DFT results

Calculations on butanethiol adsorbed on amorphous WO3 with 4.1 OH per nm² (a model of tungsten's native oxide) (1.46 nm² cell) with HSE06-D3(BJ)//r2SCAN+rVV10 (remark: not checked against measurements; one patch of a glass that a learned potential made) yield a ΔE_ads for the molecularly adsorbed state (negative = stable) of -1.01 eV.
Calculations on RuCl₃* on Ru(0001) with optB88-vdW//rev-vdW-DF2 (remark: the same calculation in rev-vdW-DF2 missed its lab check; some starts fell apart, so it may be short-lived) yield a ΔE_ads (negative for stable adsorption) of -5.16 eV and an E_f [reference phases: Ru(s), HCl(g), H₂(g)] of -2.72 eV.
With HSE06, we obtain for silicon ad-atom on a single freestanding sheet of 2H-phase WSe₂ (remark: not checked against measurements) a binding energy of the free neutral atom to the sheet (positive if bound) of 0.89 eV.
Calculations on ThCr2Si2-type YIr₂Si₂ (single-crystalline, specularity parameter p = 0, average over crystal orientations) with RPBE + a Boltzmann size-effect model (remark: not checked against measurements; its bulk resistivity comes from a calculation that missed its lab check) yield an electrical resistivity at T = 295 K for a square cross-section interconnect line with 5 nm width of 60.8 micro-ohm cm, an electrical resistivity at T = 295 K for a square cross-section interconnect line with 10 nm width of 41.5 micro-ohm cm, an electrical resistivity at T = 295 K for a square cross-section interconnect line with 20 nm width of 31.6 micro-ohm cm and an electrical resistivity at T = 295 K for a square cross-section interconnect line with 50 nm width of 25.7 micro-ohm cm.